First-principles data

formula; space group; functional; remark; ΔH_mix relative to B3As2Sb (Imm2) and B3P2Sb (Imm2) [meV atom⁻¹]
B3AsPSb; Cm; r2SCAN+D3(BJ)-ATM; doubtful: it includes the strain energy of another functional's geometry; 3.160